Calculated properties

| formula | symmetry | case | functional | remark | substitution energy [eV] |
|---|---|---|---|---|---|
| SrZn5 | P6/mmm | Zr_Sr center, 1/6 substitution | SOGGA | doubtful: it includes the strain energy of another functional's geometry | 0.35 |
| K3SeO4F | I4/mcm | H substituting for F, 1 in 4 | DFT-HSE06 | - | 5.07 |
| AuLaS2 | Pbcm | As_S center (5-fold site), 1/16 substitution | r2SCAN+rVV10 | doubtful: it includes the strain energy of another functional's geometry | 2.72 |
| chalcopyrite zinc tin phosphide | I-42d | Nb_Sn center, 1/8 substitution | PET-OMat-S+D3(BJ) (machine-learned potential) | - | 0.75 |
| AuCo4Ti | F-43m | Ag_Au center, 1/4 substitution | MS0 | doubtful: it includes the strain energy of another functional's geometry | 0.67 |
| Sb4Te7Y | P-3m1 | Pb_Sb center (3-fold site), 1/12 substitution | rVV10 | - | -1.18 |
| Fe2RhPd | P4/mmm | In substituting for Pd, 1 in 8 | DFT-PBEsol | - | 0.31 |
| filled skutterudite P12Ru4Y | - | Cl_P center, 1/24 substitution | DFT-HSE06 | doubtful: it includes the strain energy of another functional's geometry | 0.75 |
| AgCuGeHgTe4 | I-4 | Cd_Hg center, 1/5 substitution | vdW-DF2 | - | -0.89 |
| Al2CuIr | Fm-3m | Ga_Al center, 1/16 substitution | AM05 | doubtful: it includes the strain energy of another functional's geometry | 0.70 |
| iron indium selenide | I-42m | Li_Fe center, 1/5 substitution | DFT-PBEsol | - | -2.06 |
| anti-ThCr2Si2-type BiLa2O2 | - | H_O center, 1/10 substitution | DFT-r2SCAN | - | 4.48 |
| Tl2Hg3Se4 | C2/c | P substituting for Se (site 1 of 2), 1 in 16 | DFT-r2SCAN | - | 1.87 |
| Mn3Sn2Se2 | R-3m | Sb substituting for Sn (12-fold site), 1 in 8 | AM05 | doubtful: it includes the strain energy of another functional's geometry | 0.29 |
| IrPt2Zr | P4/mmm | Nb_Zr center, 1/8 substitution | DFT-HSE06 | - | 1.31 |
| Br2IZr | Cmcm | S_Br center, 1/16 substitution | r2SCAN-L | doubtful: it includes the strain energy of another functional's geometry | -0.20 |